r²SCAN + one-dimensional multiphonon theory with HSE06 coupling run on C-type Y2O3, interstitial H atom, total magnetic moment 0 μB for q = +1 and 1 μB for q = 0 (remark: one charge is never the lowest (negative U); from an extrapolated curve; such values missed their lab check badly, and real capture can be far faster) finished: direct MPE electron capture cross section at 300 K (initial charge +1) = 6.9e-15 cm²
PBE0-D3(BJ) on r²SCAN+rVV10 geometries run on amorphous-phase SrTiO3, reaction Ti-O + HF → Ti-F + H-O of one molecule with one Ti-O bond, one reaction site chosen for a low transition state: 1.8 Å bond, attacked Ti 5-fold coordinated by O, leaving O linked to 1 Ti and 3 Sr, making angles of 100°, 100° and 106° with the bond (remark: the same calculation in r2SCAN+rVV10 missed its lab check on reaction energies; a learned potential made the glass; other bonds change too; the search is unsure in glasses with a metal; the molecule falls apart with no barrier; the attacked bond doesn't fully break) finished: ΔE_rxn (vs. free molecule + empty glass, negative = favourable) = -1.66 eV